First-principles data

compound; system; theory; remark; charged-state formation energy (q = -1) [eV]
fluorine substituting for oxygen in amorphous InGaZnO4; original site bonds O–Ga 1.82 Å, O–Zn 2.01 Å, O–In 2.11 Å, E_F = E_CBM, chemical potentials from ½F2 and ½O2; DD-PBE0; "a learned potential made the glass; not checked against measurements; one site in one model; the ion has left its site, so it's more like an interstitial near a neutral vacancy"; -0.31